Calculated properties

formula; symmetry; functional; density of states at the Fermi energy including spin-orbit interaction [per eV per atom]
Y2RhSn; P4/mmm; r2SCAN; 0.54